Simulation summary

Sr2Pt [C2/m] was studied in r²SCAN+rVV10, where its ħω_p equals 2.53 eV, its √⟨v_F²⟩ equals 4.40 ×10⁵ m/s, its ρ0λ product equals 36.1 ×10⁻¹⁶ Ω m², its smallest principal plasma frequency equals 2.30 eV, its max. plasma freq. equals 2.93 eV and its ρ0λ along the best axis equals 28.6 ×10⁻¹⁶ Ω m².
Within DFT-r2SCAN, La6Mg5Sb [Cmmm] is found to have a ħω_p of 1.99 eV, a √⟨v_F²⟩ of 2.48 ×10⁵ m/s, a ρ0λ product of 32.9 ×10⁻¹⁶ Ω m², a smallest principal plasma frequency of 1.81 eV, a max. plasma freq. of 2.18 eV and a ρ0λ along the best axis of 27.3 ×10⁻¹⁶ Ω m².
Ba6Au5Sn [Immm] was studied in DFT-r2SCAN, where its ħω_p equals 2.95 eV, its √⟨v_F²⟩ equals 3.95 ×10⁵ m/s, its ρ0λ product equals 24.3 ×10⁻¹⁶ Ω m², its smallest principal plasma frequency equals 2.62 eV, its max. plasma freq. equals 3.28 eV and its ρ0λ along the best axis equals 20.4 ×10⁻¹⁶ Ω m².
Within DFT-r2SCAN, ordered YHf0.5Zr0.5P2 [P2/m] is found to have a ħω_p of 4.93 eV, a √⟨v_F²⟩ of 7.16 ×10⁵ m/s, a ρ0λ product of 15.3 ×10⁻¹⁶ Ω m², a smallest principal plasma frequency of 4.78 eV, a max. plasma freq. of 5.07 eV and a ρ0λ along the best axis of 14.6 ×10⁻¹⁶ Ω m².